[HSE06 (relaxed in HSE06)] interstitial H in amorphous InGaZnO4 of low density (5.53 g/cm³), 168-atom sample no. 6, Fermi level at the conduction band minimum, against ½H2 (remark: a learned potential made the glass; the activation energy is too high, to judge by measurements): E_f + E_m (lowest formation energy, long-range migration barrier), q = +1 = 0.54 eV